Relaxed structures from a DFT study of Ti on Ge's site at the perfect screw dislocation in Ge (Fd-3m)

They can include metastable forms and reference structures, such as a clean host or a free molecule. Learned potentials proposed many of the starting structures, and made any amorphous part.

The defect in the dipole's cell (Ge575Ti), relaxed in r2SCAN:
576
Lattice="21.2816 -19.7002 2.0054 20.7081 19.7002 -2.014 0 0 16.0607" pbc="T T T"
Ge 30.174 10.245 -0.991
Ge 27.844 9.462 -0.753
Ge 13.864 6.923 -0.665
Ge 13.862 9.388 -0.729
Ge 25.526 6.189 -0.554
Ge 16.185 10.215 -0.584
Ge 23.176 10.281 -0.56
Ge 25.487 13.583 -0.597
Ge 18.556 6.14 -0.49
Ge 20.871 6.982 -0.477
Ge 20.857 9.442 -0.519
Ge 16.176 12.676 -0.542
Ge 23.165 12.743 -0.506
Ge 18.494 13.51 -0.464
Ge 18.591 3.682 -0.346
Ge 18.463 15.968 -0.318
Ge 20.772 16.82 -0.3
Ge 14.193 -0.473 0.047
Ge 16.451 0.383 -0.037
Ge 40.79 0.395 0.031
Ge 20.713 19.276 -0.037
Ge 5.841 0.468 0.091
Ge 30.04 0.538 0.143
Ge 14.116 -2.938 0.372
Ge 27.938 -2.847 0.428
Ge 5.719 2.918 0.376
Ge 36.075 3.616 0.413
Ge 33.766 2.738 0.536
Ge 8.051 3.672 0.627
Ge 11.836 -3.877 0.67
Ge 8.049 6.153 0.725
Ge 30.444 -6.987 0.832
Ge 11.826 -6.298 0.751
Ge 31.359 6.953 0.893
Ge 10.359 9.432 0.992
Ge 31.36 9.418 0.962
Ge 9.473 -6.992 1.092
Ge 10.362 6.962 1.08
Ge 32.743 -6.149 1.199
Ge 29.022 6.215 1.242
Ge 12.683 10.236 1.229
Ge 29.033 3.773 1.329
Ge 26.68 10.28 1.298
Ge 7.062 -2.779 1.445
Ge 12.756 2.803 1.398
Ge 15.049 6.118 1.39
Ge 17.359 9.408 1.44
Ge 24.352 9.466 1.43
Ge 26.675 12.751 1.357
Ge 14.998 13.502 1.45
Ge 32.567 -3.688 1.453
Ge 15.072 3.654 1.544
Ge 22.045 6.165 1.539
Ge 17.372 6.948 1.488
Ge 24.362 7.005 1.464
Ge 19.677 10.245 1.487
Ge 19.663 12.704 1.536
Ge 21.978 13.544 1.526
Ge 4.748 -3.648 1.573
Ge 34.977 -2.974 1.646
Ge 26.726 2.902 1.588
Ge 10.757 -0.568 1.674
Ge 19.767 2.857 1.698
Ge 22.075 3.705 1.676
Ge 21.943 16.002 1.675
Ge 26.662 0.442 1.904
Ge 17.544 -0.453 2.032
Ge 34.913 -0.523 1.955
Ge 24.397 -0.408 1.985
Ge 2.29 0.436 1.999
Ge 12.973 0.373 1.96
Ge 19.847 0.402 1.978
Ge 37.249 0.36 2.034
Ge 6.976 -0.343 2.121
Ge 20.035 -16.848 2.29
Ge 22.342 -15.994 2.306
Ge 22.244 -3.705 2.295
Ge 17.596 -2.911 2.272
Ge 24.557 -2.856 2.323
Ge 22.318 -13.536 2.436
Ge 19.953 -7.005 2.432
Ge 22.268 -6.163 2.435
Ge 15.288 -3.757 2.381
Ge 29.252 -3.707 2.407
Ge 37.244 2.813 2.378
Ge 4.55 3.742 2.389
Ge 17.657 -12.771 2.483
Ge 24.632 -12.697 2.507
Ge 17.648 -10.309 2.531
Ge 24.624 -10.239 2.533
Ge 19.965 -9.465 2.481
Ge 15.3 -6.215 2.523
Ge 15.336 -13.615 2.579
Ge 26.92 -6.951 2.584
Ge 10.625 -2.894 2.616
Ge 12.986 -9.505 2.743
Ge 26.939 -9.401 2.665
Ge 12.988 -7.052 2.745
Ge 32.57 3.598 2.668
Ge 29.24 -6.148 2.755
Ge 30.251 0.303 2.773
Ge 9.204 3.008 2.759
Ge 32.544 6.077 2.819
Ge 9.105 0.597 3.048
Ge 30.178 10.255 3.026
Ti 31.207 -2.265 3.143
Ge 33.95 -6.997 3.223
Ge 8.299 -6.135 3.17
Ge 30.275 2.776 3.199
Ge 11.55 6.123 3.158
Ge 8.315 -3.659 3.289
Ge 11.554 3.65 3.307
Ge 27.86 6.99 3.294
Ge 13.856 9.422 3.281
Ge 27.852 9.458 3.279
Ge 13.87 6.951 3.352
Ge 16.185 10.227 3.429
Ge 25.482 13.572 3.403
Ge 18.547 6.133 3.52
Ge 25.533 6.185 3.465
Ge 20.865 6.975 3.532
Ge 20.853 9.435 3.491
Ge 23.172 10.274 3.451
Ge 16.17 12.686 3.466
Ge 23.162 12.735 3.504
Ge 36.254 -3.739 3.616
Ge 3.54 -2.841 3.641
Ge 16.265 2.823 3.61
Ge 25.559 3.726 3.591
Ge 18.488 13.519 3.551
Ge 38.571 -2.91 3.712
Ge 23.249 2.885 3.703
Ge 18.579 3.672 3.663
Ge 18.46 15.979 3.698
Ge 20.769 16.826 3.72
Ge 28.039 -0.39 3.826
Ge 38.524 -0.452 3.966
Ge 3.38 -0.396 3.994
Ge 21.018 -0.425 4.013
Ge 16.31 0.374 3.983
Ge 23.307 0.43 3.98
Ge 40.83 0.402 4.007
Ge 20.695 19.28 4.002
Ge 13.991 -0.489 4.095
Ge 33.928 0.368 4.134
Ge 5.638 0.458 4.07
Ge 23.526 -16.809 4.283
Ge 18.854 -16.037 4.333
Ge 18.766 -3.734 4.295
Ge 21.075 -2.881 4.266
Ge 18.788 -6.193 4.434
Ge 25.817 -3.667 4.371
Ge 14.113 -2.939 4.385
Ge 5.717 2.923 4.391
Ge 18.831 -13.574 4.47
Ge 25.815 -13.498 4.517
Ge 21.149 -12.727 4.454
Ge 21.141 -10.264 4.491
Ge 23.462 -9.423 4.528
Ge 16.474 -7.035 4.517
Ge 23.452 -6.959 4.468
Ge 28.187 -2.817 4.456
Ge 36.074 3.643 4.455
Ge 14.164 -12.805 4.637
Ge 16.477 -9.497 4.555
Ge 25.779 -6.128 4.56
Ge 11.78 -3.691 4.645
Ge 33.75 2.812 4.618
Ge 28.137 -12.674 4.686
Ge 14.162 -10.345 4.699
Ge 28.139 -10.211 4.692
Ge 7.996 3.865 4.679
Ge 30.473 -6.919 4.836
Ge 11.781 -6.172 4.752
Ge 8.007 6.288 4.753
Ge 30.465 -9.397 4.933
Ge 31.806 -0.597 4.878
Ge 31.365 6.929 4.894
Ge 31.359 9.401 4.968
Ge 10.363 9.46 4.995
Ge 9.467 -6.976 5.116
Ge 32.783 -6.049 5.14
Ge 32.733 -3.526 5.071
Ge 10.359 6.992 5.081
Ge 29.066 6.08 5.229
Ge 12.675 10.29 5.232
Ge 29.091 3.574 5.322
Ge 26.662 10.302 5.302
Ge 7.07 -2.819 5.425
Ge 12.765 2.763 5.443
Ge 15.048 6.102 5.398
Ge 24.345 9.464 5.442
Ge 26.657 12.761 5.372
Ge 22.038 6.167 5.549
Ge 17.369 6.942 5.502
Ge 24.354 7.003 5.473
Ge 17.358 9.405 5.451
Ge 19.679 10.244 5.498
Ge 19.667 12.705 5.545
Ge 15 13.508 5.466
Ge 21.985 13.548 5.537
Ge 4.752 -3.666 5.572
Ge 35.085 -2.903 5.628
Ge 26.739 2.888 5.595
Ge 15.08 3.632 5.56
Ge 9.072 0.553 5.688
Ge 19.759 2.858 5.705
Ge 22.068 3.708 5.682
Ge 21.954 16.008 5.686
Ge 26.89 0.441 5.87
Ge 17.54 -0.455 5.993
Ge 35.22 -0.454 6.01
Ge 6.857 -0.389 5.983
Ge 24.552 -0.401 5.981
Ge 19.825 0.402 5.958
Ge 37.47 0.4 6.05
Ge 12.852 0.327 6.123
Ge 2.289 0.434 6.065
Ge 20.049 -16.844 6.297
Ge 22.356 -15.995 6.313
Ge 22.279 -3.693 6.292
Ge 17.588 -2.911 6.275
Ge 24.611 -2.847 6.324
Ge 22.333 -13.534 6.448
Ge 15.283 -3.762 6.397
Ge 37.294 2.839 6.388
Ge 4.545 3.739 6.401
Ge 17.661 -12.757 6.503
Ge 24.648 -12.69 6.521
Ge 17.653 -10.297 6.548
Ge 24.641 -10.23 6.55
Ge 19.972 -9.455 6.499
Ge 19.962 -6.995 6.451
Ge 15.299 -6.221 6.528
Ge 22.28 -6.152 6.452
Ge 15.341 -13.596 6.612
Ge 26.966 -6.944 6.611
Ge 9.204 2.879 6.624
Ge 12.979 -9.505 6.725
Ge 26.968 -9.411 6.68
Ge 12.978 -7.043 6.707
Ge 29.327 -3.643 6.664
Ge 29.292 -6.116 6.794
Ge 10.623 -3.023 6.777
Ge 32.516 3.635 6.753
Ge 32.53 6.111 6.852
Ge 30.175 10.242 7.03
Ge 10.724 -0.612 7.059
Ge 33.938 -6.926 7.218
Ge 8.276 -6.131 7.193
Ge 31.69 -3.002 7.235
Ge 11.529 6.123 7.159
Ge 27.851 6.994 7.237
Ge 27.845 9.453 7.25
Ge 8.272 -3.661 7.335
Ge 11.514 3.646 7.286
Ge 13.861 6.936 7.345
Ge 13.856 9.405 7.267
Ge 31.807 -0.561 7.351
Ge 30.204 2.871 7.416
Ge 16.182 10.218 7.439
Ge 25.484 13.584 7.428
Ge 18.553 6.142 7.536
Ge 25.532 6.178 7.463
Ge 20.87 6.982 7.548
Ge 20.855 9.443 7.508
Ge 23.175 10.282 7.465
Ge 16.175 12.678 7.477
Ge 23.162 12.744 7.522
Ge 36.263 -3.739 7.622
Ge 3.561 -2.845 7.646
Ge 16.281 2.832 7.634
Ge 25.554 3.719 7.597
Ge 18.493 13.511 7.562
Ge 38.573 -2.902 7.734
Ge 23.242 2.883 7.702
Ge 18.589 3.683 7.679
Ge 18.466 15.969 7.71
Ge 20.775 16.82 7.731
Ge 23.301 0.425 7.933
Ge 38.551 -0.451 8.038
Ge 3.52 -0.396 8.016
Ge 20.993 -0.424 7.992
Ge 27.873 -0.396 8.032
Ge 16.447 0.384 7.987
Ge 33.967 0.37 8.021
Ge 20.724 19.275 7.997
Ge 14.19 -0.474 8.072
Ge 40.829 0.407 8.054
Ge 5.838 0.468 8.119
Ge 23.519 -16.807 8.308
Ge 18.888 -16.011 8.344
Ge 18.768 -3.725 8.298
Ge 21.082 -2.878 8.261
Ge 18.783 -6.185 8.446
Ge 25.762 -3.665 8.412
Ge 14.112 -2.938 8.397
Ge 5.718 2.917 8.404
Ge 18.85 -13.556 8.481
Ge 25.815 -13.502 8.541
Ge 21.163 -12.717 8.464
Ge 21.15 -10.259 8.504
Ge 23.466 -9.419 8.54
Ge 16.467 -7.029 8.532
Ge 23.457 -6.961 8.484
Ge 30.04 0.598 8.475
Ge 36.097 3.648 8.459
Ge 16.476 -9.489 8.571
Ge 25.777 -6.125 8.571
Ge 28.081 -2.822 8.555
Ge 33.787 2.797 8.608
Ge 14.154 -12.775 8.661
Ge 14.149 -10.306 8.714
Ge 28.132 -10.21 8.742
Ge 11.834 -3.878 8.695
Ge 8.05 3.669 8.655
Ge 28.128 -12.664 8.754
Ge 11.824 -6.299 8.778
Ge 8.049 6.148 8.754
Ge 30.469 -6.962 8.878
Ge 31.353 6.974 8.924
Ge 30.466 -9.43 8.963
Ge 10.36 9.422 9.022
Ge 31.36 9.434 8.991
Ge 9.472 -6.995 9.117
Ge 10.362 6.955 9.108
Ge 32.787 -6.167 9.244
Ge 28.985 3.873 9.342
Ge 28.998 6.287 9.256
Ge 12.697 10.194 9.253
Ge 26.681 10.276 9.311
Ge 32.8 -3.7 9.371
Ge 12.755 2.804 9.424
Ge 15.045 6.127 9.41
Ge 26.675 12.747 9.378
Ge 7.058 -2.78 9.475
Ge 17.37 6.949 9.515
Ge 24.363 7.004 9.481
Ge 17.355 9.409 9.468
Ge 24.352 9.464 9.452
Ge 19.675 10.245 9.515
Ge 15.011 13.482 9.484
Ge 4.743 -3.648 9.603
Ge 26.711 2.918 9.621
Ge 15.07 3.66 9.567
Ge 22.045 6.165 9.561
Ge 19.658 12.704 9.567
Ge 21.975 13.542 9.557
Ge 35.121 -2.932 9.658
Ge 10.756 -0.569 9.702
Ge 19.764 2.858 9.72
Ge 22.072 3.704 9.694
Ge 21.935 16 9.712
Ge 26.632 0.454 9.933
Ge 35.064 -0.485 10.008
Ge 24.375 -0.399 10.012
Ge 2.297 0.433 10.032
Ge 12.973 0.373 9.987
Ge 19.843 0.403 9.993
Ge 17.541 -0.45 10.053
Ge 37.359 0.381 10.068
Ge 6.971 -0.345 10.151
Ge 20.05 -16.837 10.319
Ge 22.355 -15.985 10.335
Ge 22.236 -3.7 10.313
Ge 17.594 -2.908 10.289
Ge 24.541 -2.846 10.345
Ge 15.287 -3.754 10.403
Ge 37.275 2.831 10.41
Ge 4.548 3.736 10.419
Ge 22.327 -13.526 10.466
Ge 17.67 -12.755 10.516
Ge 24.641 -12.686 10.537
Ge 19.971 -9.458 10.511
Ge 19.956 -6.999 10.461
Ge 15.3 -6.211 10.55
Ge 22.27 -6.157 10.463
Ge 15.351 -13.59 10.616
Ge 17.654 -10.297 10.561
Ge 24.637 -10.225 10.566
Ge 26.956 -6.922 10.629
Ge 10.625 -2.895 10.643
Ge 26.953 -9.381 10.701
Ge 29.312 -3.649 10.691
Ge 32.554 3.659 10.728
Ge 12.987 -9.495 10.772
Ge 12.988 -7.045 10.773
Ge 29.293 -6.124 10.819
Ge 9.202 3.003 10.789
Ge 32.549 6.123 10.854
Ge 30.066 0.633 11.047
Ge 9.103 0.593 11.078
Ge 30.176 10.266 11.056
Ge 33.983 -7.058 11.249
Ge 8.299 -6.136 11.196
Ge 11.551 6.114 11.188
Ge 8.315 -3.66 11.316
Ge 30.196 3.04 11.274
Ge 11.555 3.643 11.337
Ge 27.84 7.031 11.323
Ge 13.86 9.404 11.321
Ge 27.843 9.486 11.309
Ge 31.618 -2.889 11.371
Ge 13.872 6.938 11.386
Ge 25.485 13.563 11.433
Ge 18.547 6.133 11.549
Ge 25.522 6.202 11.493
Ge 20.853 9.434 11.52
Ge 16.186 10.217 11.465
Ge 23.174 10.271 11.478
Ge 16.172 12.675 11.509
Ge 23.162 12.731 11.533
Ge 16.264 2.828 11.638
Ge 25.537 3.745 11.617
Ge 20.866 6.973 11.56
Ge 18.487 13.515 11.589
Ge 36.281 -3.763 11.657
Ge 3.536 -2.847 11.676
Ge 23.233 2.895 11.729
Ge 18.58 3.672 11.691
Ge 18.447 15.974 11.75
Ge 38.587 -2.914 11.752
Ge 20.759 16.82 11.763
Ge 27.939 -0.342 11.904
Ge 38.561 -0.458 12.015
Ge 3.378 -0.401 12.031
Ge 20.995 -0.421 12.035
Ge 16.312 0.378 12.009
Ge 23.274 0.441 12
Ge 13.993 -0.486 12.123
Ge 33.983 0.378 12.092
Ge 40.853 0.399 12.05
Ge 5.636 0.452 12.105
Ge 20.692 19.274 12.051
Ge 23.527 -16.812 12.314
Ge 18.751 -3.731 12.316
Ge 21.051 -2.877 12.279
Ge 31.764 -0.572 12.316
Ge 18.877 -16.023 12.365
Ge 25.731 -3.646 12.416
Ge 14.117 -2.936 12.413
Ge 5.713 2.916 12.423
Ge 18.842 -13.564 12.501
Ge 25.81 -13.508 12.547
Ge 21.157 -12.721 12.485
Ge 21.143 -10.261 12.521
Ge 16.473 -7.028 12.545
Ge 23.448 -6.958 12.497
Ge 18.786 -6.189 12.46
Ge 28.045 -2.782 12.53
Ge 36.079 3.648 12.479
Ge 16.481 -9.487 12.585
Ge 23.461 -9.42 12.557
Ge 25.766 -6.113 12.586
Ge 33.761 2.806 12.629
Ge 14.172 -12.78 12.67
Ge 28.13 -12.691 12.716
Ge 14.167 -10.327 12.73
Ge 28.128 -10.235 12.724
Ge 11.782 -3.688 12.674
Ge 7.993 3.854 12.711
Ge 11.782 -6.167 12.781
Ge 8.002 6.274 12.784
Ge 30.46 -6.989 12.895
Ge 31.358 6.956 12.93
Ge 30.455 -9.449 12.975
Ge 10.361 9.426 13.036
Ge 31.358 9.421 13.002
Ge 9.467 -6.968 13.146
Ge 10.356 6.966 13.117
Ge 32.813 -6.297 13.231
Ge 32.809 -3.88 13.325
Ge 29.036 6.175 13.284
Ge 12.683 10.224 13.301
Ge 26.663 10.302 13.346
Ge 29.03 3.709 13.378
Ge 15.049 6.1 13.437
Ge 26.659 12.76 13.409
Ge 7.073 -2.823 13.455
Ge 12.767 2.762 13.476
Ge 17.372 6.939 13.535
Ge 24.352 7.008 13.509
Ge 17.361 9.401 13.487
Ge 24.344 9.467 13.476
Ge 19.682 10.24 13.531
Ge 14.995 13.489 13.511
Ge 4.754 -3.673 13.603
Ge 26.706 2.927 13.63
Ge 15.082 3.63 13.595
Ge 22.036 6.17 13.582
Ge 19.67 12.701 13.58
Ge 21.988 13.544 13.569
Ge 35.088 -2.948 13.658
Ge 9.073 0.548 13.72
Ge 19.756 2.86 13.738
Ge 22.063 3.712 13.717
Ge 21.957 16.005 13.719
Ge 26.791 0.478 13.908
Ge 17.537 -0.452 14.025
Ge 35.175 -0.488 14.01
Ge 6.859 -0.393 14.016
Ge 24.481 -0.388 14.014
Ge 19.822 0.404 13.993
Ge 2.286 0.428 14.106
Ge 37.435 0.368 14.071
Ge 12.857 0.326 14.155
Ge 20.055 -16.847 14.33
Ge 22.359 -15.998 14.346
Ge 22.212 -3.696 14.318
Ge 17.589 -2.908 14.306
Ge 24.507 -2.839 14.342
Ge 15.284 -3.758 14.429
Ge 37.283 2.814 14.41
Ge 4.542 3.733 14.433
Ge 22.33 -13.539 14.479
Ge 17.663 -12.756 14.533
Ge 19.967 -9.457 14.528
Ge 19.952 -6.998 14.478
Ge 22.264 -6.155 14.477
Ge 15.345 -13.593 14.639
Ge 24.644 -12.698 14.552
Ge 17.651 -10.296 14.578
Ge 24.631 -10.24 14.579
Ge 26.94 -6.961 14.63
Ge 15.301 -6.217 14.559
Ge 29.253 -3.665 14.646
Ge 26.955 -9.425 14.707
Ge 12.979 -7.035 14.739
Ge 9.204 2.875 14.658
Ge 12.981 -9.494 14.757
Ge 29.259 -6.137 14.818
Ge 10.627 -3.023 14.808
Ge 32.517 3.633 14.756
Ge 31.716 -0.65 14.921
Ge 32.529 6.108 14.872
Ge 10.728 -0.613 15.092
Ge 8.278 -6.131 15.226
Ge 11.53 6.116 15.197
Ge 33.954 -7.018 15.315
Ge 31.597 -3.054 15.256
Ge 11.515 3.64 15.321
Ge 27.847 7.005 15.314
Ge 8.276 -3.661 15.368
Ge 30.197 2.884 15.376
Ge 25.545 3.733 15.645
Ge 36.214 -3.757 15.69
Ge 3.564 -2.848 15.678
Ge 16.284 2.83 15.67
Ge 23.236 2.89 15.743
Ge 38.534 -2.915 15.787
Ge 20.983 -0.423 16.035
Ge 27.813 -0.405 16.013
Ge 33.816 0.296 15.952
Ge 23.284 0.433 15.984
Ge 38.499 -0.463 16.08
Ge 3.523 -0.399 16.051
Ge 23.516 -16.813 16.343
Ge 18.759 -3.726 16.338
Ge 21.067 -2.878 16.308
Ge 18.876 -16.027 16.372
Ge 25.657 -3.69 16.391
Ge 18.841 -13.57 16.511
Ge 21.153 -12.729 16.494
Ge 21.137 -10.272 16.533
Ge 23.432 -6.978 16.508
Ge 18.78 -6.187 16.478
Ge 25.809 -13.509 16.572
Ge 16.474 -9.491 16.602
Ge 23.452 -9.434 16.569
Ge 16.465 -7.031 16.564
Ge 25.744 -6.145 16.587
Ge 14.152 -12.777 16.686
Ge 14.148 -10.309 16.743
Ge 28.122 -12.674 16.782
Ge 28.121 -10.223 16.768
Ge 30.456 -9.45 16.989
